Crystal; Symmetry; Method; Result
rhombohedral Na₃Ag₃W₂O₆F₆; R3̄; DFT (r2SCAN); "elastic constant C11 88.0 GPa; elastic constant C12 52.8 GPa; elastic constant C13 41.4 GPa; elastic constant C33 75.3 GPa; elastic constant C44 12.2 GPa; elastic constant C14 2.2 GPa"
monoclinic HfTi₂NiPd₃As₄; Pm; DFT (r2SCAN); elastic constant C46 -0.9 GPa
triclinic BaLaCuRuO₆; P1; DFT (r2SCAN); "elastic constant C44 60.5 GPa; elastic constant C55 48.0 GPa; elastic constant C66 61.3 GPa; elastic constant C14 -0.1 GPa; elastic constant C15 -15.2 GPa; elastic constant C16 0.0 GPa"
monoclinic Sr₂Pd₆InGe; C2/m; DFT (r2SCAN); "elastic constant C11 110 GPa; elastic constant C12 61.9 GPa; elastic constant C13 57.8 GPa; elastic constant C22 119 GPa; elastic constant C23 54.6 GPa; elastic constant C33 106 GPa"
Mg2RuPt9; P4/mmm; DFT (r2SCAN); "elastic constant C11 305 GPa; elastic constant C12 168 GPa; elastic constant C13 173 GPa; elastic constant C33 313 GPa; elastic constant C44 115 GPa; elastic constant C66 115 GPa"
triclinic ZnIn₂Se₂S₂; P1; r2SCAN+rVV10; "elastic constant C44 29.7 GPa; elastic constant C55 29.1 GPa; elastic constant C66 33.3 GPa; elastic constant C14 0.2 GPa; elastic constant C15 0.2 GPa; elastic constant C16 0.8 GPa"
tetragonal VNi₈; I4/mmm; DFT (r2SCAN); "elastic constant C11 388 GPa; elastic constant C12 104 GPa; elastic constant C13 186 GPa; elastic constant C33 308 GPa; elastic constant C44 149 GPa; elastic constant C66 67.5 GPa"
CsCl-type YIn; -; DFT (r2SCAN); "elastic constant C11 70.6 GPa; elastic constant C12 56.8 GPa; elastic constant C44 49.1 GPa"
ZnAuF5; P-1; DFT (r2SCAN); "elastic constant C24 -1.9 GPa; elastic constant C25 -2.8 GPa; elastic constant C26 -7.0 GPa; elastic constant C34 3.7 GPa; elastic constant C35 -10.8 GPa; elastic constant C36 -8.8 GPa"
cubic Mg₂Ni₆C; Fm3̄m; DFT (r2SCAN); "elastic constant C11 245 GPa; elastic constant C12 136 GPa; elastic constant C44 104 GPa"
monoclinic LaY₅N₆; C2/m; DFT (r2SCAN); "elastic constant C44 111 GPa; elastic constant C55 112 GPa; elastic constant C66 112 GPa; elastic constant C15 1.9 GPa; elastic constant C25 -3.4 GPa; elastic constant C35 -0.7 GPa"
tetragonal PdGaAl₄; I4₁/amd; DFT (r2SCAN); "elastic constant C11 143 GPa; elastic constant C12 78.4 GPa; elastic constant C13 75.4 GPa; elastic constant C33 155 GPa; elastic constant C44 68.0 GPa; elastic constant C66 69.0 GPa"
triclinic KLi₄NbO₅; P1̄; DFT (r2SCAN); "elastic constant C45 -1.9 GPa; elastic constant C46 0.8 GPa; elastic constant C56 -0.6 GPa"
cubic TaAl₁₂; Im3̄; DFT (r2SCAN); "elastic constant C11 133 GPa; elastic constant C12 58.5 GPa; elastic constant C44 23.3 GPa"
tetragonal La₂NiAuC; P4/mmm; DFT (r2SCAN); "elastic constant C11 159 GPa; elastic constant C12 55.9 GPa; elastic constant C13 54.1 GPa; elastic constant C33 228 GPa; elastic constant C44 24.9 GPa; elastic constant C66 22.3 GPa"
monoclinic Y₅GaS₅; C2/m; DFT (r2SCAN); "elastic constant C44 34.2 GPa; elastic constant C55 51.6 GPa; elastic constant C66 35.8 GPa; elastic constant C15 -12.1 GPa; elastic constant C25 -0.9 GPa; elastic constant C35 15.1 GPa"